formula; space group; system; method; remark; result
Br6K2Se; Fm-3m; -; r2SCAN and r2SCAN+rVV10; has imaginary modes; "electronic permittivity 4.49; refractive index 2.12; birefringence 0.000; reflectance below the gap 0.129; electronic polarisability 35.7 Å³ per formula unit; highest polar longitudinal frequency 257 cm-1"
F6Na2Sn; P42/mnm; -; r2SCAN; -; "rms displacement at 298 K (Na, c) 0.113 Å; rms displacement at 298 K (Na, perpendicular to c) 0.133 Å; rms displacement at 298 K (Sn, c) 0.094 Å; rms displacement at 298 K (Sn, perpendicular to c) 0.104 Å; rms displacement at 298 K (F, c) 0.126 Å; rms displacement at 298 K (F, perpendicular to c) 0.153 Å"
ordered Ba0.5Sr0.5CO3; C2/c; hole-type charge carriers; HSE06+SOC; -; "Seebeck coefficient at 300 K (doping 1e+18 per cm³) 673 μV/K; Seebeck coefficient at 300 K (doping 1e+19 per cm³) 475 μV/K; Seebeck coefficient at 300 K (doping 1e+20 per cm³) 280 μV/K; Seebeck coefficient at 300 K (doping 1e+21 per cm³) 103 μV/K"
GeS; P21/m; at 600 K; r2SCAN+rVV10; -; "lattice thermal conductivity 2.1 W/(m K); isotopically pure lattice thermal conductivity 2.1 W/(m K); lattice thermal conductivity in 100 nm grains 1.8 W/(m K); lattice thermal diffusivity 1.1 mm²/s; isochoric heat capacity 1.88 MJ/(m³ K); heat capacity weighted anharmonic linewidth percent of frequency 6.7"